crystal, space group, method, heat of formation [eV atom⁻¹]
Zr2RuGe2, "P4/mbm, no. 127", HSE06, -0.9